DFT results

formula	symmetry	case	method	result
Bi2GeS	I-42d, No. 122	with the lattice vectors of Tl2GeS	DFT (PBEsol)	DOS within ~0.2 eV of E_F 0.509 states/eV per atom
Cu2Ni3Ba	P6/mmm, No. 191	-	rev-vdW-DF2	DOS within ~0.2 eV of E_F 0.872 states/eV per atom
Ir2TaMg	I4/mmm, No. 139	-	r2SCAN+SOC	DOS within ~0.2 eV of E_F 0.231 states/eV per atom; average v_F 7.609 10⁵ m/s
Y2La3Mg	P4/mmm, No. 123	uniaxially strained by -0.75% along [110]	DFT (PBEsol)	DOS within ~0.2 eV of E_F 1.436 states/eV per atom; E(ε) − E(0) 0.215 meV per atom; uniaxial stress (tension positive) -0.165 GPa
Sn2CaSb	P4/mmm, No. 123	ε_biax = -3% in the (001) plane	MS-B86bl	DOS within ~0.2 eV of E_F 0.498 states/eV per atom; direction-averaged in-plane stress σ_ip (positive for tension) -2.504 GPa
CuV3	Cmmm, No. 65	P = 20 GPa	rSCAN	DOS within ~0.2 eV of E_F 0.787 states/eV per atom; average v_F 3.732 10⁵ m/s
NiZnGa	Amm2	-	DFT (LDA)	DOS within ~0.2 eV of E_F 0.391 states/eV per atom
ordered In0.5Al0.5Au	P4/mmm, No. 123	-	r2SCAN+SOC	DOS within ~0.2 eV of E_F 0.374 states/eV per atom; average v_F 10.39 10⁵ m/s
NiCo3V2	Cmmm, No. 65	P = 5 GPa	DFT (PBEsol)	DOS within ~0.2 eV of E_F 1.141 states/eV per atom
Cd3SnSTe3	Pm, No. 6	-	DFT (PBEsol)	DOS within ~0.2 eV of E_F 0.206 states/eV per atom
Al5Cu3	Fmm2, No. 42	with the lattice vectors of Ag3Al5	hybrid DFT (HSE06)	DOS within ~0.2 eV of E_F 0.287 states/eV per atom
ordered NiTe0.25S0.75	Pm, No. 6	uniaxially strained by +1.5% along [100]	TM	DOS within ~0.2 eV of E_F 0.740 states/eV per atom